First-principles data

formula	space group	case	functional	remark	result
Ba₂Li₆In	No. 164	uniaxially strained by +3% along [0001]	DFT-LDA	doubtful: the k-mesh, or the interpolation on it, may be too coarse	D(E) averaged from about 0.2 eV below to about 0.2 eV above EF 0.598 states/eV per atom; strain-induced change in total energy 0.926 meV per atom; uniaxial stress (tension positive) 0.554 GPa
Ge2Hg2STe3	P4/mmm	on the lattice of Ge2Sn2STe3	r2SCAN meta-GGA	-	D(E) averaged from about 0.2 eV below to about 0.2 eV above EF 0.243 states/eV per atom